When the (110) surface plane of Hf3FeRh2 (space group P4/mmm) (8.8 Å film) is calculated with HSE06 (remark: doubtful), the electron work function is 4.09 eV. When Cs2AgCuBr3Cl3 (space group Fmm2) is calculated with PBEsol, the average volume per atom is 28.4 Å³/atom. We ran r2SCAN on substitutional O on the F site (OF) (next to 1 Zn) in Fr2ZnF4 (space group I4/mmm) (1 in 20) and found that its total spin magnetic moment of the cell is 1 Bohr magnetons and its largest single-site spin moment (m_max) is 0.812 Bohr magnetons. We ran r2SCAN+D3(BJ) on the (10-10) surface of SrIrZn2 (space group P63/mmc) (11.2 Å film) and found that its electron work function is 3.29 eV. We ran PBEsol on neutral interstitial F (F_i) in alpha-cristobalite BeF2 (48-atom cell, Be-rich) and found that its defect formation energy is 6.44 eV. We ran r2SCAN+rVV10 on substitutional Cu on the Co site (CuCo) in Heusler NbCo2Al (25% Cu) and found that its electronic density of states near the Fermi level (within about 0.4 eV) is 0.367 states/eV per atom, its spin polarization near the Fermi level is -12.31 %, its total spin magnetic moment of the cell is 2.881 Bohr magnetons and its largest single-site spin moment (m_max) is 1.387 Bohr magnetons. When a (110) film of MnRhTe (about 11 Å thick (on the ordered crystal's own axes), with Fe for the outermost Mn) is calculated with PBEsol, the electron work function is 4.48 eV. When Mn2Hf3S8 (space group C2/m) is calculated with PBEsol, the calculated energy band gap is 0.00 eV. When the (11-20) surface plane of LaAuSi (space group P-6m2) (6.5 Å film) is calculated with r2SCAN, the surface energy per unit area is 1.29 J m-2. We ran r2SCAN on substitutional Pd on the Ge site (PdGe) in L12 Ni3Ge (1 in 8) and found that its substitution energy is 1.88 eV. We ran r2SCAN+D3(BJ) on Ge substituting for Al (site 2 of 4) in Al2TeSe (space group P3m1) (1 in 16) and found that its lattice parameter a is 3.934 Å, its c is 16.76 Å, its ⟨d⟩ from the doped site to its 4 NNs is 2.583 Å and its per-atom volume change ΔV/V0 is 0.519 %. When neutral interstitial Ti (Ti_i) in Ti2S3 (space group P-31c) (40-atom cell) is calculated with PBEsol, the electronic density of states near the Fermi level (within about 0.4 eV) is 0.662 states/eV per atom. When the (110) surface plane of InNiGe (space group F-43m) (4.2 Å film) is calculated with r2SCAN, the electron work function is 4.49 eV. When the (010) surface plane of BiTaO4 (space group Cm) (7.9 Å film) is calculated with TM, the IP is 6.42 eV. We ran PET-OMat-S (machine-learned potential) on substitutional Co on the Pt site (CoPt) in Fe3PtNi4 (space group I4/mmm) (1 in 4) and found that its substitution energy is 0.37 eV. We ran LDA on Ni5SnSe2 (space group I4/mmm) (remark: without LO-TO splitting) and found that its ω_max(Γ) is 295 cm⁻¹. When substitutional Ag on the Pd site (AgPd) (site 3 of 3) in FePd3 (space group C2/m) (1 in 24) is calculated with r2SCAN, the substitution energy is 0.42 eV. When Hf2Zr2S7Se (space group P3m1) is calculated with HSE06+D3(BJ), the calculated maximum gap around the Fermi energy is 1.173 eV and the calculated energy separation between the highest filled and lowest empty states is 1.173 eV. When the (100) surface of AgCd2AlSe4 (space group I-42m) (15.0 Å film) is calculated with HSE06, the calculated energy band gap is 1.69 eV. We ran PBEsol on the (110) surface of CrCo5Al4 (space group P4/mmm) (6.0 Å film) and found that its electronic density of states near the Fermi level (within about 0.2 eV) is 0.867 states/eV per atom, its spin polarization near the Fermi level is 18.56 % and its largest single-site spin moment (m_max) is 1.821 Bohr magnetons. When RhCoPt2 (space group R-3m) is calculated with BEEF-vdW, the net magnetization is 0.64 μB per atom. We ran vdW-DF-C09 on the (100) surface plane of AgAl (space group C2/m) (8.2 Å film) (remark: doubtful) and found that its electronic density of states near the Fermi level (within about 0.2 eV) is 0.301 states/eV per atom. We ran r2SCAN+rVV10 on Ti5Ni3 (space group P4/mmm) and found that its average volume per atom is 14.1 Å³/atom. When substitutional Se on the Sb site (SeSb) in In6P2As3Sb (space group P-4m2) (1 in 4) is calculated with HSE06, the calculated maximum gap around the Fermi energy is 0.304 eV and the calculated energy separation between the highest filled and lowest empty states is 0.000 eV. We ran PET-OMat-S (machine-learned potential) on Zr2TiRh3 (space group Immm) (remark: without LO-TO splitting) and found that its ω_max(Γ) is 256 cm⁻¹. We ran HSE06 on a (11-20) film of Sc4InAl (about 7 Å thick, with Ge for the outermost Al) and found that its calculated energy band gap is 0.00 eV. We ran r2SCAN on B4P2AsSb (space group R3m) and found that its electron effective mass is 0.31 mₑ. We ran HSE03 on HfZr2MoC4 (space group R3m) and found that its electronic density of states near the Fermi level (within about 0.4 eV) is 0.189 states/eV per atom. We ran LDA on Ca6Mg2O (space group Fm-3m) and found that its electronic density of states near the Fermi level (within about 0.4 eV) is 0.840 states/eV per atom. When FrGaSSe (space group P-1) is calculated with PBEsol, the vt (polycrystal) is 1.171 km/s and the elastic Debye temperature θD is 121.8 K. When the (110) surface plane of beta-RbSiH3 (14.0 Å film) is calculated with PBEsol+D3(BJ) (remark: doubtful: it includes the strain energy of another functional's geometry), the surface energy per unit area is 0.28 J m-2. When substitutional Rh on the Co site (RhCo) in TaRuCoPt (space group Pmmm) (1 in 8) is calculated with PBEsol, the electronic density of states near the Fermi level (within about 0.4 eV) is 0.753 states/eV per atom.